Calculated properties

[r²SCAN+U] LaCuF₅ (C2/c): ΔH_f = -3.29 eV per atom
[HSE06 hybrid DFT] SrZr6O2F22 (P63mc): theoretical energy band gap = 6.78 eV
[r2SCAN meta-GGA] Sr₃Fe₃N₅ (P-1): energy above hull (E_hull) = 0.0 meV per atom, cohesive energy per atom = 4.59 eV per atom, density = 5.11 g/cc
[r2SCAN meta-GGA] Y4Rh3 (R-3m): unscreened free-carrier plasma energy ħω_p = 3.71 eV, lowest bulk plasmon energy = 11.25 eV, quasi-static Q_LSPR (−ε_1/ε_2) at 633 nm = 0.28, absorptance averaged over the solar spectrum in the opaque limit = 43 %, light transmittance τ_v of a 10 nm layer = 35 %, width of the hyperbolic frequency range = 0.00 eV
[r2SCAN meta-GGA] Nb3V2B6 (Cmmm): ρ × λ (worst axis) = 15.1 ×10⁻¹⁶ Ω m²
[r2SCAN meta-GGA] Sr₂AgGa₃Ge₄ (P-4m2): volume per atom = 21.7 Å³/atom
[r2SCAN meta-GGA] SrMg2Zn3 (Cmcm): reflectivity for light of wavelength 450 nm = 71 %, reflectivity for light of wavelength 550 nm = 72 %, reflectivity for light of wavelength 633 nm = 70 %, reflectivity for light of wavelength 650 nm = 69 %
[r2SCAN meta-GGA] Y₃Sc₂Ga₃O₁₂ (Ia-3d): mean net atomic charge of Y from Bader analysis = 2.28 e, mean net atomic charge of Sc from Bader analysis = 2.12 e, mean net atomic charge of Ga from Bader analysis = 1.90 e, mean net atomic charge of O from Bader analysis = -1.40 e